Calculated properties

MACE-MPA-0 (machine-learned potential) run on scandium lead sulfide Sc6Pb2S (P-3m1, no. 164) finished: incompressibility = 66 GPa